{"compound": "orthorhombic MnPd4In", "space_group": "No. 63", "system": "(010) facet", "method": "RPBE", "remark": "on (010), C next to Pd, O to Mn and Pd", "dissociative chemisorption energy of CO2 with fragments on neighbouring sites at the RPBE level [eV]": 0.17}